Computed values

Compound	Functional	C-H distance in the transition state (breaking bond) [Å]	Magnitude of the transition state's imaginary frequency (rigid slab) [cm-1]	Net Bader charge on the adsorbate in the transition state [e]	Zero-point correction to the forward barrier [eV]
decomposition step of surface-bound cyclic CCH$_2$CH$_2$CHCCHCH$_2$CH to cyclic CCCH$_2$CH$_2$CCHCH$_2$CH plus adsorbed H on Ir(111)	rev-vdW-DF2	1.46	726	-0.44	-0.10